{"formula": "Ru adatom on free-standing N-doped monovacancy graphene, with the 3 atoms around the C vacancy replaced by N", "case": "adsorption geometry, 71-atom sheet under periodic boundary conditions", "xc": "r2SCAN+rVV10", "work function Φ from the vacuum level on the atom's side [eV]": 3.33}